DFT results

When Pb$_3$Si$_3$Sn$_2$ [Cm, #8] is calculated with optB88-vdW, the calculated VBM–CBM gap is 0.0 eV.

When neighborite (sodium magnesium fluoride) (+1.5% uniaxial strain along [100]) is calculated with r2SCAN meta-GGA, the electron effective mass is 0.55 m0.